DFT results

Crystal  Case  Theory  Remark  Result
amorphous indium gallium zinc oxide with an atomic ratio of In:Ga:Zn = 1:1:4  Zn atom (bonded to 4 O at 1.91 to 2.00 Å), quenched structure 4, no defects  r2SCAN meta-GGA  such values missed their lab check; a learned potential made the glass  quadrupole coupling C_Q of ⁶⁷Zn 22.6 MHz; field-gradient asymmetry η 0.47
amorphous indium gallium zinc oxide with an atomic ratio of In:Ga:Zn = 5:1:3  Zn atom (bonded to 4 O; 2.71 Å from the defect) at an O vacancy holding two H (charge +2; as one H on metal and a hydroxyl; the missing O was bonded to 3 In and 1 Zn; nearest metals In at 2.1 Å, In at 2.1 Å, In at 2.6 Å, Zn at 2.7 Å and In at 3.6 Å)  LAK on r2SCAN geometries  such values missed their lab check; a learned potential made the glass; includes a lasting rearrangement of the glass  quadrupole coupling C_Q of ⁶⁷Zn -24.3 MHz
amorphous InGaZnO4 (cooled at 3 K/ps)  Zn atom (bonded to 4 O at 1.88 to 2.00 Å), defect-free, quenched sample 8  r2SCAN with semicore states  such values missed their lab check; a learned potential made the glass  quadrupole coupling C_Q of ⁶⁷Zn -18.3 MHz
amorphous indium gallium zinc oxide with an atomic ratio of In:Ga:Zn = 4:2:3  Zn atom (bonded to 4 O; to 5 O without the defect; 3.38 Å from the defect) at interstitial H (charge -1; as H on metal; nearest metals In at 1.8 Å, In at 2.0 Å, Ga at 2.8 Å, Zn at 3.3 Å and Zn at 3.4 Å)  LAK on r2SCAN geometries  such values missed their lab check; a learned potential made the glass; usually not the lowest form at this charge; includes a lasting rearrangement of the glass  quadrupole coupling C_Q of ⁶⁷Zn -26.8 MHz
amorphous indium gallium zinc oxide with an atomic ratio of In:Ga:Zn = 3:1:2  Zn atom (neighbours O at 1.94, 1.98, 1.99 and 2.14 Å; nearest metal Zn at 2.78 Å; 3.58 Å from the defect) at an O vacancy (charge +2; the missing O was bonded to 1 In, 1 Ga and 2 Zn; nearest metals Ga at 1.9 Å, In at 2.4 Å, Zn at 2.4 Å, Zn at 2.9 Å and Zn at 3.0 Å)  LAK on r2SCAN geometries  such values missed their lab check; a learned potential made the glass; includes a lasting rearrangement of the glass; the sign means little, as η is near 1  quadrupole coupling C_Q of ⁶⁷Zn 24.5 MHz; field-gradient asymmetry η 0.93
amorphous In-Ga-Zn oxide (In:Ga:Zn = 5:1:6)  Zn atom (bonded to 4 O; 3.64 Å from the defect) at interstitial H (charge -1; as H on metal; nearest metals Zn at 1.9 Å, In at 2.0 Å, In at 2.2 Å, Zn at 3.2 Å and Ga at 3.3 Å)  r2SCAN meta-GGA  such values missed their lab check; a learned potential made the glass; usually not the lowest form at this charge  quadrupole coupling C_Q of ⁶⁷Zn -24.6 MHz; field-gradient asymmetry η 0.69
indium zinc oxide (amorphous, 1 In per 5 Zn)  Zn atom (bonded to 4 O; 2.20 Å from the defect) at an O vacancy holding one H (charge +1; as H on metal; the missing O was bonded to 1 In and 4 Zn; nearest metals Zn at 1.8 Å, Zn at 2.2 Å, In at 2.2 Å, Zn at 2.6 Å and Zn at 2.7 Å)  r2SCAN meta-GGA  such values missed their lab check; a learned potential made the glass  quadrupole coupling C_Q of ⁶⁷Zn 18.8 MHz; field-gradient asymmetry η 0.37
amorphous In-Ga-Zn oxide (In:Ga:Zn = 1:1:2)  Zn atom (neighbours O at 1.81, 1.89 and 2.21 Å; H at 1.75 Å; nearest metal Ga at 2.73 Å; 1.75 Å from the defect) at an O vacancy holding two H (charge +2; as one H on metal and a hydroxyl; the missing O was bonded to 1 In and 3 Zn; nearest metals Zn at 2.0 Å, Zn at 2.0 Å, In at 2.1 Å, Zn at 2.4 Å and Zn at 3.6 Å)  r2SCAN meta-GGA  such values missed their lab check; a learned potential made the glass  quadrupole coupling C_Q of ⁶⁷Zn -38.2 MHz; field-gradient asymmetry η 0.74
gallium zinc oxide (amorphous, 1 Ga per 5 Zn)  Zn atom (bonded to 3 O; 3.43 Å from the defect) at interstitial H (charge -1; as H on metal; nearest metals Zn at 1.7 Å, Zn at 1.8 Å, Zn at 2.6 Å, Zn at 3.3 Å and Zn at 3.3 Å)  HSE06 on r2SCAN geometries  such values missed their lab check; a learned potential made the glass; usually not the lowest form at this charge  quadrupole coupling C_Q of ⁶⁷Zn 59.5 MHz
amorphous indium gallium zinc oxide with an atomic ratio of In:Ga:Zn = 1:3:6  Zn atom (bonded to 4 O; 3.34 Å from the defect) at interstitial H (charge +1; as a hydroxyl; nearest metals Zn at 2.4 Å, Zn at 2.5 Å, Zn at 2.6 Å, Zn at 2.8 Å and Zn at 2.9 Å)  HSE06 on r2SCAN geometries  such values missed their lab check; a learned potential made the glass; includes a lasting rearrangement of the glass  quadrupole coupling C_Q of ⁶⁷Zn -21.9 MHz
amorphous indium gallium zinc oxide with an atomic ratio of In:Ga:Zn = 2:1:1  Zn atom (bonded to 4 O at 1.96 to 2.06 Å), quenched structure 5, no defects  r2SCAN meta-GGA  such values missed their lab check; a learned potential made the glass  quadrupole coupling C_Q of ⁶⁷Zn -12.4 MHz; field-gradient asymmetry η 0.10
gallium zinc oxide (amorphous, 2 Ga per 1 Zn)  Zn atom (bonded to 3 O at 1.84 to 1.90 Å), quenched structure 2, no defects  r2SCAN meta-GGA  such values missed their lab check; a learned potential made the glass  quadrupole coupling C_Q of ⁶⁷Zn 61.5 MHz; field-gradient asymmetry η 0.21
indium zinc oxide (amorphous, 1 In per 3 Zn)  Zn atom (bonded to 5 O at 2.03 to 2.24 Å), quenched structure 3, no defects  r2SCAN meta-GGA  such values missed their lab check; a learned potential made the glass  quadrupole coupling C_Q of ⁶⁷Zn 17.9 MHz; field-gradient asymmetry η 0.59
amorphous indium gallium zinc oxide with an atomic ratio of In:Ga:Zn = 1:3:2  Zn atom (bonded to 4 O at 1.92 to 2.15 Å), quenched structure 1, no defects  HSE06 on r2SCAN geometries  such values missed their lab check; a learned potential made the glass  quadrupole coupling C_Q of ⁶⁷Zn 22.8 MHz
amorphous indium gallium zinc oxide with an atomic ratio of In:Ga:Zn = 3:1:1  Zn atom (bonded to 4 O; 3.43 Å from the defect) at an O vacancy (charge 0; the missing O was bonded to 2 In and 1 Zn; nearest metals In at 1.7 Å, Zn at 1.8 Å, In at 1.9 Å, In at 3.3 Å and Zn at 3.3 Å)  LAK on r2SCAN geometries  such values missed their lab check; a learned potential made the glass; it may ionize in a larger cell; includes a lasting rearrangement of the glass  quadrupole coupling C_Q of ⁶⁷Zn 32.3 MHz
amorphous In-Ga-Zn oxide (In:Ga:Zn = 2:1:2)  Zn atom (bonded to 5 O; 3.73 Å from the defect) at an O vacancy holding one H (charge +1; as H on metal; the missing O was bonded to 2 In, 1 Ga and 1 Zn; nearest metals Zn at 1.9 Å, In at 2.2 Å, Ga at 2.4 Å, In at 2.6 Å and Zn at 3.1 Å)  r2SCAN meta-GGA  such values missed their lab check; a learned potential made the glass  quadrupole coupling C_Q of ⁶⁷Zn 13.3 MHz; field-gradient asymmetry η 0.53
indium zinc oxide (amorphous, 5 In per 1 Zn)  Zn atom (bonded to 4 O at 1.96 to 2.01 Å), quenched structure 1, no defects  r2SCAN with semicore states  such values missed their lab check; a learned potential made the glass  quadrupole coupling C_Q of ⁶⁷Zn -14.3 MHz
gallium zinc oxide (amorphous, 1 Ga per 2 Zn)  Zn atom (bonded to 3 O; to 4 O without the defect; 1.52 Å from the defect) at an O vacancy (charge 0; the missing O was bonded to 1 Ga and 3 Zn; nearest metals Zn at 1.5 Å, Ga at 1.7 Å, Zn at 2.0 Å, Zn at 3.1 Å and Zn at 3.2 Å)  r2SCAN meta-GGA  such values missed their lab check; a learned potential made the glass  quadrupole coupling C_Q of ⁶⁷Zn 33.9 MHz; field-gradient asymmetry η 0.67